Calculated properties

formula  case  functional  remark  result
fluorinated β-Ga2O3(010), with 11.6 F per nm²  ligand transfer F* + SiH4 → H* + SiH3F, which hands H to a top Ga atom (originally bonded to 3 F and 2 O), 1.37 nm² cell  r2SCAN+rVV10  the surface is metastable, as it has a lower form  Bader charge of the reacting Ga atom at the transition state 1.90 e; Bader charge of the reacting F atom at the transition state -0.82 e; Bader charge of the reacting Si atom at the transition state 2.85 e; Bader charge of the reacting H atom at the transition state -0.50 e
otherwise bare GaN(10-10) surface with one Si in the nearest same-type top site not bonded to the site  reaction CH3* + H* → CH4(g) (recombinative desorption) at two bonded surface atoms (Ga-CH3 and N-H), cell cross-section 1.32 nm² parallel to the surface  r2SCAN+rVV10  -  Bader charge of the reacting Ga atom at the transition state 1.65 e; Bader charge of the reacting N atom at the transition state -1.62 e; Bader charge of the reacting H atom at the transition state 0.35 e; Bader charge of the reacting C atom at the transition state -0.47 e